Sc2Ta3Ir5 [P21/m]
functional: DFT-r2SCAN
V/N: 16.3 Å^3/atom

Zn3Ge3N4 [P1]
functional: DFT-r2SCAN
E_f: -0.21 eV per atom

SnAuMnNbSi [P2_1/m]
functional: DFT-r2SCAN
maximum atomic magnetic moment μ_max: 3.03 Bohr magnetons
μ_0M_s: 0.00 T
absolute spin polarisation at the Fermi level: 0.00 %
energy of the lowest non-ferromagnetic order relative to the ferromagnetic state: -48 meV per magnetic atom

PtLaPO [P-1]
functional: r2SCAN+rVV10
mass per unit volume: 8.67 g/cc
energy above the lowest-energy combination of other phases: -3 meV/atom
E_coh per atom: 6.38 eV per atom
DOS(EF): 0.21 per eV per atom

ScPtO4 [I4_1md]
functional: DFT-r2SCAN
V/N: 11.5 Å^3/atom

Tc2SnO6 [P4_2/mnm]
functional: DFT-HSE06
calculated electronic band gap: 2.57 eV

Co3Nb5 [Im-3m]
functional: DFT-PBEsol
V/N: 14.9 Å^3/atom

Mn3CoLiO8 [P2_13], element: Li
functional: r2SCAN+U
calculated band gap after complete Li removal: 1.78 eV

IrSiO4 [P2_1]
functional: DFT-r2SCAN
mass per unit volume: 6.99 g/cc
energy above the lowest-energy combination of other phases: 92 meV/atom
E_coh per atom: 5.75 eV per atom
DOS(EF): 0.25 per eV per atom

Pd9Co3Ti3Sc [P-3m1]
functional: DFT-r2SCAN
mass per unit volume: 9.56 g/cc
energy above the lowest-energy combination of other phases: 63 meV/atom
E_coh per atom: 4.87 eV per atom
DOS(EF): 0.30 per eV per atom

Cu5Ir3 [P4/nmm]
functional: PET-MAD, harmonic, on a structure that the potential relaxed and DFT didn't
MLIP-predicted lowest ω_opt(Γ) (< 0 if imaginary): 7 1/cm
highest Γ-point phonon frequency without LO-TO splitting (machine-learning potential): 245 1/cm
lowest cell-doubling zone-boundary phonon frequency (MLIP, imaginary modes shown as negative): 3 1/cm
MLIP minimum phonon frequency ω_min (negative if imaginary, otherwise 0): 0 1/cm
highest phonon frequency from a machine-learned interatomic potential: 250 1/cm
⟨ωph⟩ (ML potential): 151 1/cm

SnGa2Fe [P4_2/mnm]
functional: DFT-r2SCAN
E_f: 0.13 eV per atom

ZrY4Si [Cm]
functional: DFT-r2SCAN
E_f: -0.27 eV per atom

FeSc3O6 [Ia-3]
functional: DFT-HSE06
V/N: 11.5 Å^3/atom

W3O8 [Cmmm]
functional: r2SCAN+U+rVV10
E_f: -2.11 eV per atom
experimental value: W3O8 (monoclinic): formation enthalpy -2274 kJ/mol (298 K)

Ti3YO6 [Ia-3], double counting: following, bands: pbesol, kelvin: 600
functional: PBEsol+DMFT at 600 K, paramagnetic
paramagnetic bandgap Eg calculated with DMFT: 0.3 eV
max. long-lived local moment mz (DMFT, PM phase): 0.93 Bohr magnetons
maximum DMFT instantaneous local moment √⟨m_z²⟩: 1.32 Bohr magnetons

Cs2RbI2 [Cmcm]
functional: rev-vdW-DF2
V/N: 54.4 Å^3/atom

ScAl4Bi4 [P4/mmm]
functional: r2SCAN+rVV10
mass per unit volume: 7.22 g/cc
energy above the lowest-energy combination of other phases: 273 meV/atom
E_coh per atom: 3.21 eV per atom
DOS(EF): 0.43 per eV per atom

BeFe5B2 [I4/mcm], (310) facet
functional: DFT-r2SCAN
specific surface energy: 2.85 J/m²

Mg2BO4H [Pna2_1], (112) facet
functional: r2SCAN+rVV10
specific surface energy: 1.14 J/m²

InKSe2 [R-3m]
functional: DFT-r2SCAN
bulk modulus B: 41 GPa

B20 CoSi [P213], (201) surface, no spin
functional: DFT-r2SCAN
vacuum work function: 4.89 eV
experimental value: CoSi (P213): work function 4.87 eV (polycrystal)

Cu2IBr [C2/m]
functional: derived from VASP (r2SCAN) and from the RPA on formation and cohesion (on r2SCAN's orbitals)
formation energy difference (RPA − DFT): -0.04 eV per atom

Ga4Fe2Li [P4/mmm], (201) facet
functional: DFT-r2SCAN
vacuum work function: 4.09 eV

LaV3SiBi [Amm2]
functional: DFT-r2SCAN
mass per unit volume: 7.00 g/cc
energy above the lowest-energy combination of other phases: 220 meV/atom
E_coh per atom: 4.71 eV per atom
DOS(EF): 0.63 per eV per atom

ZrTa2Zn [P4/mmm]
functional: DFT-r2SCAN
E_f: -0.04 eV per atom

Ag4K2Te2Se [C2/m]
functional: DFT-HSE06
calculated min. direct gap: 0.56 eV
calculated band gap including spin-orbit coupling: 0.50 eV

ScRhB [P2/m]
functional: DFT-r2SCAN
remark: the magnetic order is undecided
maximum atomic magnetic moment μ_max: 0.10 Bohr magnetons
μ_0M_s: 0.00 T
absolute spin polarisation at the Fermi level: 0.00 %
energy of the lowest non-ferromagnetic order relative to the ferromagnetic state: 3 meV per magnetic atom

Ti2LiNaH2F12 [P1]
functional: DFT-r2SCAN
bulk modulus B: 15 GPa

LaLi6As3 [R-3m]
functional: DFT-r2SCAN
mass per unit volume: 3.89 g/cc
energy above the lowest-energy combination of other phases: 12 meV/atom
E_coh per atom: 3.22 eV per atom

LiMn2O4 [P41]
functional: r2SCAN+U
mass per unit volume: 4.26 g/cc
experimental value: LiMn2O4 (spinel, Fd-3m): density 4.2 g/cm³

Mn2CuO4 [P2_1/c], transition: Néel
functional: HSE06 fit to orders
mean-field Néel temperature T_N from HSE06 energy mapping: 220 K
Curie–Weiss temperature ΘCW from a spin-model fit to HSE06 energies of magnetic orders: -266 K
experimental value: Mn2CuO4 (Fd-3m): Curie-Weiss temperature -284 K